DFT results

compound	symmetry	system	theory	remark	result
CdP4	P21/c	-	r2SCAN	without LO-TO splitting	highest-frequency Γ mode without LO–TO splitting 479 cm-1
monoclinic Sn₄SeS₃	Pm	at 300 kelvin	r2SCAN+rVV10	-	median speed of the phonons responsible for heat conduction along the hardest heat-flow direction 1.3 km/s; median lifetime of phonons carrying heat along the worst-conducting direction 19 ps
ferroelectric CsH₂PO₄	-	CB electrons	r2SCAN+SOC	-	absolute Seebeck coefficient S(T = 600 K) at doping level N = 1e+18 cm⁻³ -488 μV/K; absolute Seebeck coefficient S(T = 600 K) at doping level N = 1e+19 cm⁻³ -293 μV/K; absolute Seebeck coefficient S(T = 600 K) at doping level N = 1e+20 cm⁻³ -120 μV/K
DyPtAs	P63/mmc	-	r2SCAN	-	unscreened plasma energy ħω_pl 3.0 eV; Fermi velocity vF (rms) 0.56 ×10⁶ m/s; N(EF) for both spins 0.22 per eV per atom; Eliashberg coupling constant λ 0.33; transport EPC parameter 0.35; phonon energy at which the cumulative transport electron-phonon coupling reaches half its total 9.9 meV
monoclinic Ba₇In₂Se₆F₈	C2/m	hole-type charge carriers	r2SCAN+SOC	-	absolute Seebeck coefficient S(T = 900 K) at doping level N = 1e+18 cm⁻³ 692 μV/K; absolute Seebeck coefficient S(T = 900 K) at doping level N = 1e+19 cm⁻³ 494 μV/K; absolute Seebeck coefficient S(T = 900 K) at doping level N = 1e+20 cm⁻³ 299 μV/K; absolute Seebeck coefficient S(T = 900 K) at doping level N = 1e+21 cm⁻³ 130 μV/K
Ga2Se3	I41md	-	r2SCAN	signs depend on the cell's orientation	frequency-doubling coefficient d33 9.97 pm/V; frequency-doubling coefficient d31 -3.28 pm/V
kesterite Ag₂ZnGeSe₄	-	hole-type charge carriers	HSE06+SOC	-	absolute Seebeck coefficient S(T = 600 K) at doping level N = 1e+18 cm⁻³ 596 μV/K; absolute Seebeck coefficient S(T = 600 K) at doping level N = 1e+19 cm⁻³ 401 μV/K; absolute Seebeck coefficient S(T = 600 K) at doping level N = 1e+20 cm⁻³ 227 μV/K; absolute Seebeck coefficient S(T = 600 K) at doping level N = 1e+21 cm⁻³ 104 μV/K
CrNbO4	I41md	-	r2SCAN+U and HSE06	-	maximum polar-mode LO frequency ωLO 820 cm-1
monoclinic Ba₂Sn₃S₈	C2/m	at 600 kelvin	r2SCAN+rVV10	-	lattice contribution to the thermal conductivity 1.2 W/m-K; phonon thermal conductivity of the isotopically pure crystal 1.2 W/m-K; phonon thermal conductivity κph in grains of size 100 nm 0.98 W/m-K; lattice thermal diffusivity 0.82 mm²/s; CV per unit volume 1.48 MJ/(m³ K); Cv-weighted anharmonic phonon linewidth as % of frequency 6.6
rhombohedral Ba₃FeUS₆	R3̄c	at 600 kelvin	r2SCAN+rVV10	-	lattice thermal conductivity along the a axis 0.77 W/m-K; κL,b 0.77 W/m-K; c-axis lattice thermal conductivity 1.0 W/m-K
tetragonal Hf₂Pd₂InBi	I4̄2d	hole-type charge carriers	HSE06+SOC	-	absolute Seebeck coefficient S(T = 600 K) at doping level N = 1e+18 cm⁻³ 112 μV/K; absolute Seebeck coefficient S(T = 600 K) at doping level N = 1e+19 cm⁻³ 429 μV/K; absolute Seebeck coefficient S(T = 600 K) at doping level N = 1e+20 cm⁻³ 261 μV/K; absolute Seebeck coefficient S(T = 600 K) at doping level N = 1e+21 cm⁻³ 91 μV/K
tetragonal GaSnMoO₆	P4₂nm	at 300 kelvin	r2SCAN+U	-	lattice contribution to the thermal conductivity 14 W/m-K; phonon thermal conductivity of the isotopically pure crystal 15 W/m-K; phonon thermal conductivity κph in grains of size 100 nm 8.8 W/m-K; lattice thermal diffusivity 5.2 mm²/s; CV per unit volume 2.77 MJ/(m³ K); Cv-weighted anharmonic phonon linewidth as % of frequency 1.6
β-ReCl₄	-	-	r2SCAN+rVV10	without LO-TO splitting	highest-frequency Γ mode without LO–TO splitting 392 cm-1
C2H8CaO6P2	C2/c	-	r2SCAN+rVV10	-	phonon cutoff frequency 3144 cm-1; first moment of the normalized phonon density of states 973 cm-1; Debye temperature from the first moment of the phonon density of states 1867 K; maximum phonon gap width Δω_max 1484 cm-1; vibrational zero-point energy 181.0 meV/atom; specific heat at constant volume at 298 K 0.979 kJ/(kg K)
monoclinic CdZnTe₂	Cm	-	r2SCAN+rVV10 and r2SCAN	-	Fröhlich α (electrons) 0.271; electron polaron binding energy 6.1 meV; m*_pol (electron) 0.11 m0; hole–LO-phonon Fröhlich coupling αh 0.538; Eb (hole polaron) 12 meV; mean energy of the longitudinal polar phonons 23 meV
orthorhombic CaGe₃S₄	Cmcm	-	r2SCAN+SOC	The undoped crystal's own electrons and holes change the coefficient by 10 μV/K or more up to 10¹⁸ per cm³ at 900 K, and the second set's often at heavier doping and lower temperature too. Those values hang on the gap, and on giving electrons and holes the same relaxation time. r2SCAN usually makes a gap too narrow. HSE06 gives these bands a gap of 1.10 eV	thermopower of the undoped material at 600 K assuming DOS-proportional scattering 510 μV/K; thermopower of the undoped material at 900 K assuming DOS-proportional scattering 386 μV/K